Y4N2STe2 (C2/m), (110) surface, 11.1 Å film
functional: DFT-HSE06
electron affinity: 2.9 eV

CrRbSe2 (#160), (11-20) surface, film thickness 3.8 Å
functional: DFT-PBEsol
largest spin moment on one atom: 2.943 μB

WMoTe4 (P-6m2), Br substituting for Te (next to 3 Mo), 1 in 16
functional: r²SCAN+rVV10
substitution energy: 0.2 eV

CuScSe2 (#12), (100) surface, film thickness 12.5 Å
functional: DFT (LDA)
computed smallest direct gap: 0.646 eV

Rh3MnHf4 (#123)
functional: HISS
computed band gap: 0.0 eV

Sn2CuAu (#156), Cd_Sn center (site 1 of 8), 1 out of 24
functional: DFT (LDA)
remark: doubtful: it includes the strain energy of another functional's geometry
substitution energy: 0.3 eV

Ta4N5 (#87)
functional: EV93
computed band gap: 0.0 eV

Pd3Se4 (#166), neutral Va_Se center (site 1 of 2), 28 atoms/cell
functional: DFT-r2SCAN
density of states within about 0.4 eV of the Fermi level: 0.469 states/eV per atom